First-principles data

compound  system  functional  remark  minimum energy thermochemically required for the reaction at 0 K [eV]
gas-phase dissociative electron attachment e⁻ + NbO(OMe)2 → NbO(OMe) + OCH3⁻  -  PBE0-D3(BJ)//ωB97X-D3(BJ)  not checked against measurements  3.32
gas-phase dissociative ionization e⁻ + SiMe3(tBu) → SiMe2(tBu)⁺ + CH3 + 2 e⁻  -  r²SCAN-D4//ωB97X-D3(BJ)  not checked against measurements  9.74
the gas-phase dissociative electron attachment e⁻ + SiMe(OSiH3) → Si(OSiH3)⁻ + CH3  -  r²SCAN-D4//ωB97X-D3(BJ)  not checked against measurements  1.97
the gas-phase dissociative electron attachment e⁻ + Ti(CH2SiMe3)Cl3 → TiCl3 + CH2SiMe3⁻  -  ωB97M-V//ωB97X-D3(BJ)  not checked against measurements  1.40
electron-impact ion-pair formation from gas-phase BCl2(OH2) giving BCl(OH2)⁺ and Cl⁻  -  CCSD(T)//ωB97X-D3(BJ)  not checked against measurements  7.48
electron-impact ion-pair formation from gas-phase C2H6 giving C2H5⁺ and H⁻  parent molecule: ethane  PBE0-D3(BJ)//ωB97X-D3(BJ)  not checked against measurements  11.70
reaction Ir(CO)(NO)(g) + e⁻ → Ir(NO)⁺(g) + CO(g) + 2e⁻  -  B2GP-PLYP-D3(BJ)//ωB97X-D3(BJ)  not checked against measurements; includes a large, rough spin-orbit shift; spin-contaminated  11.43
electron-impact ion-pair formation from gas-phase CHClBrI giving CHClI⁺ and Br⁻  -  B2GP-PLYP-D3(BJ)//ωB97X-D3(BJ)  not checked against measurements  7.17
gas-phase electron-impact dissociative ionization Rh(allyl) + e⁻ → allyl⁺ + Rh + 2e⁻  -  B2GP-PLYP-D3(BJ)//ωB97X-D3(BJ)  not checked against measurements; a ground state's spin is unsure; an atom's spin-orbit lowering may be too small  11.27
process AuS(g) + e⁻ → Au(g) + S⁺(g) + 2e⁻  -  PBE0-D3(BJ)//ωB97X-D3(BJ)  not checked against measurements; includes a large, rough spin-orbit shift  13.15
gas-phase dissociative ionization e⁻ + Ga(MeCp)Me2 → Ga(MeCp)Me + CH3⁺ + 2 e⁻  -  PBE0-D3(BJ)//ωB97X-D3(BJ)  not checked against measurements  13.05
gas-phase dissociative ionization e⁻ + SiCpF2 → SiCpF⁺ + F + 2 e⁻  -  r²SCAN-D4//ωB97X-D3(BJ)  not checked against measurements  12.52
gas-phase dissociative electron attachment e⁻ + Al(EtCp)Me2 → Al(EtCp)Me + CH3⁻  -  ωB97M-V//ωB97X-D3(BJ)  not checked against measurements  3.35
electron-impact ion-pair formation from gas-phase AsOF2 giving AsOF⁺ and F⁻  -  CCSD(T)//ωB97X-D3(BJ)  not checked against measurements  10.48
gas-phase dissociative ionization e⁻ + GaMe2(NEt2) → GaMe2⁺ + NEt2 + 2 e⁻  -  PBE0-D3(BJ)//ωB97X-D3(BJ)  not checked against measurements  9.13
ionizing collision of an electron with a free WFCl2 molecule producing WFCl + Cl⁺ + 2e  -  B2GP-PLYP-D3(BJ)//ωB97X-D3(BJ)  not checked against measurements; includes a large, rough spin-orbit shift; a ground state's spin is unsure  17.08